Formula  Case  Method  Remark  Quadrupole coupling C_Q of ¹⁷O [MHz]
low-density amorphous InGaZnO4 (4.75 g/cm³)  O atom (bonded to 2 In and 1 Ga; 2.88 Å from the defect) at an O vacancy (charge +2; the missing O was bonded to 1 In and 2 Ga; nearest metals Ga at 1.9 Å, Ga at 2.0 Å, In at 2.4 Å, Ga at 3.3 Å and Ga at 3.5 Å)  LAK on r2SCAN geometries  such values missed their lab check; a learned potential made the glass  4.97